According to PBE0-D3(BJ)//ωB97X-D3(BJ), gaseous IrOBr (name: bromooxoiridium) has an electronic energy of the triplet relative to the singlet of 0.17 eV.

At the optB88-vdW//rev-vdW-DF2 level, the SiH* adlayer on TiSi(210) (Si termination, b < c < a) (0.97 nm² cell) (remark: not checked against measurements) shows a mean formation energy per adsorbate (14.4 per nm², against SiH4(g) and H2(g)) of -0.08 eV and a mean formation energy per adsorbate (15.4 per nm², against SiH4(g) and H2(g)) of 0.03 eV.

According to RPBE//rev-vdW-DF2, the elementary step SiH3N(C(CH3)(NCH3))(CH3)* → SiH3* + Me-amd* on the silicon-terminated (111) surface of NiSi2 (Me-amd: N,N'-dimethylacetamidinate) (remark: it probably has a faster way to split; the reactant is unbound in this method, so this means little) has an activation barrier from the adsorbed reactant of 0.41 eV.

According to DD-PBE0 on HSE06 geometries, a magnesium-for-aluminum substitution (Mg_{Al}) in α-Al2O3 (charge +1, spin 1, about C1 symmetry, nucleus: Al with 6 O at 1.82 to 1.98 Å, 1.87 Å from the atom with the most spin) has a quadrupole coupling eQVzz/h of ²⁷Al of -2.52 MHz and a net spin on the atom (in its Voronoi cell) of -0.009 electrons.

At the r2SCAN+rVV10 level, an O atom (bonded to H and O; donating an H bond to O) of intact adsorbed H2O2 on hydroxylated monoclinic HfO2(-111) surface (2.3 terminal OH/nm², 2.3 bridging OH/nm²) (coverage 0.76 per nm²) shows a bond length O-H of 0.98 Å, a bond length O-O of 1.45 Å, a hydrogen-bond length from H to its acceptor (donated to O) of 1.99 Å and a height above the adsorbate-free surface's top heavy atom of 1.1 Å.

At the PBEsol level, perovskite BaZrO3 ((001) film at +2% biaxial strain, space group Fmmm, pseudocubic axes a ≤ b, single domain at 0 K and fixed strain) (remark: not checked against measurements; its symmetry isn't settled) shows a mean static permittivity of 101, a static permittivity normal to the film of 45.5, a static permittivity along a of 109, a static permittivity along b of 147 and a static permittivity along c of 45.5.

At the HSE06-D3(BJ)//r2SCAN+rVV10 level, the reaction O-Hf(NEtMe)(OH)2* + H2O → O-Hf(OH)3* + HNEtMe (co-reactant's ligand exchange; following O-H* + Hf(NEtMe)4 → O-Hf(NEtMe)3* + HNEtMe and then O-Hf(NEtMe)3* + H2O → O-Hf(NEtMe)2(OH)* + HNEtMe and then O-Hf(NEtMe)2(OH)* + H2O → O-Hf(NEtMe)(OH)2* + HNEtMe; the grafted Hf is bonded to one O and one OH of the surface) on hydroxylated (101) surface of α-cristobalite SiO2, 4.9 OH nm⁻², all single silanols (1.63 nm² cell) (remark: not checked against measurements) shows an adsorption energy before reaction (negative if bound) of -0.62 eV, a reaction energy (from the separated reactants to the separated products) of -0.51 eV, a reaction energy (from the separated reactants to the adsorbed products, before desorption) of -1.52 eV and a desorption energy of the gaseous product of 1.01 eV.

According to r2SCAN, a C vacancy in a stack of amorphous HfO2 between Ti3AlC(001) electrodes (2.0 Å inside the electrode from interface 1, at a site bonded to 6 Ti, 7.2×10¹³ per cm²) (remark: one site in one model; far spins add noise; not checked against measurements) has a formation energy at the electrode's Fermi level (against graphite) of 2.51 eV.

At the RPBE on rescaled r2SCAN geometries level, the Si_Al + O_i defect complex in Al in Fm-3m (108-site supercell) (remark: not checked against measurements; takes r2SCAN's k-mesh correction, which is too large for this functional; may not be converged with the k-mesh) shows a binding energy (of the most stable configuration found, positive if they attract) of 0.020 eV.

According to HSE06 on r2SCAN geometries, a Ga atom (neighbours O at 1.85, 1.86, 1.89 and 1.89 Å; nearest metal In at 3.02 Å; 2.02 Å from the defect) at an O vacancy (charge +1; the missing O was bonded to 1 In and 2 Ga; nearest metals Ga at 1.6 Å, Ga at 2.0 Å, In at 2.5 Å, Zn at 3.4 Å and Zn at 3.5 Å) in a-InGaZnO (In:Ga:Zn = 2:1:2) (remark: not checked against measurements; a learned potential made the glass; the structure isn't a minimum in HSE06; it may ionize in a larger cell; this method's Ga and In couplings were 30 to 70% too small in two measured radicals; the isotropic part lacks core polarization; this form is never the stable one in HSE06) has an isotropic ⁶⁹Ga hyperfine coupling of -9.8 MHz, a principal ⁶⁹Ga hyperfine value (smallest in size) of -0.3 MHz, a principal ⁶⁹Ga hyperfine value (middle in size) of -14.4 MHz and a principal ⁶⁹Ga hyperfine value (largest in size) of -14.9 MHz.

At the r2SCAN level, Ga on Si's site at the C core of the basal 90° Shockley partial in SiC in P63mc (4H polytype, Burgers vector 1/3⟨1-100⟩, line along ⟨11-20⟩, glide plane (0001), core structure: glide set, with the double-period reconstruction, one defect per 12.3 Å of line) shows a distance from Ga to its nearest atom (in the bulk, charge -1) of 2 Å and a Löwdin charge of Ga (in the bulk, charge -1) of 0.53 e.

According to r2SCAN+rVV10, Hf0.5Zr0.5O2 in space group Pca2₁ (No. 29) ((001) film at -2% biaxial strain, one quasi-random Hf16Zr16O64 cell, uniform polarization reversal with oxygen crossing the cation planes, through Pbcm) (remark: this method missed its lab check; real films switch at far lower fields) has an intrinsic coercive field from the path's steepest slope (forward) of 15.8 MV/cm and an intrinsic coercive field from the path's steepest slope (backward) of 15.8 MV/cm.

According to r2SCAN on HSE06 geometries, the boron-gold pair (B_{Si}–Au_{Si}) in diamond cubic Si in Fd-3m (charge 0, spin 1, about C1 symmetry, nucleus: Si with 3 Si at 2.34 to 2.38 Å and 1 Au at 2.48 Å, 4.06 Å from the atom with the most spin) (remark: the ground state is unsure) has a net spin on the atom (in its Voronoi cell) of 0.200 electrons.

According to harmonic transition-state theory on r2SCAN+rVV10//rev-vdW-DF2, the dissociation of adsorbed CH3C(O)N into adsorbed CH3CO and N on Co(0001) (remark: the same calculation in rev-vdW-DF2 missed its lab check on barriers) has a log10 of the forward rate constant in s⁻¹ (200 °C) of -1.0, a log10 of the forward rate constant in s⁻¹ (300 °C) of 1.3, a log10 of the forward rate constant in s⁻¹ (400 °C) of 2.9 and a log10 of the backward rate constant in s⁻¹ (300 °C, per site at unit coverages) of 8.0.

At the B3LYP-D4/C-PCM level, the first transition state along the H3PO4-mediated Si–O hydrolysis pathway of an aqueous Si(OH)3-OSi(OH)3 cluster representing SiO2 (3 further explicit waters, etchant at 1 mol/L, associative path; at this point: Si-O forms) shows a Si-O distance (bond to the leaving group) of 1.631 Å, a magnitude of the imaginary frequency of 159 cm-1, a Si-O distance (forming bond) of 2.283 Å and an angle between the forming bond and the bond to the leaving group of 81 degrees.

At the BEEF-vdW on rescaled rev-vdW-DF2 geometries level, the Al/Co-terminated (110) face of CoAl with one gallium atom substituted at a top-layer aluminum site (remark: the same calculation in rev-vdW-DF2 missed its lab check on pure metals) shows a substitution energy (Ga taken from gaseous GaH3 minus 3/2 H2, Al returned to solid Al) of -1.21 eV and a segregation energy (from the like site 4.1 Å deep, negative if this site is favored) of -0.55 eV.